Calculated properties

AlN (aluminum nitride) (P6₃mc), ordered alloy with Si substituting for 1 of 8 Al atoms, wurtzite phase, neutral Al₇SiN₈ cell with P3m1 symmetry by DFT (r2SCAN) (remark: good to about 1 Å³) => volume change per Si atom (from the pure host) -0.7 Å³